DFT results

orthorhombic calcium silicon nitride (Pna21, orthorhombic)
functional: r²SCAN
density: 3.22 g/cm³
cohesive energy: 5.51 eV/atom

monoclinic KVTeO5 (P21/c, monoclinic)
functional: r²SCAN
formation energy: -1.99 eV per atom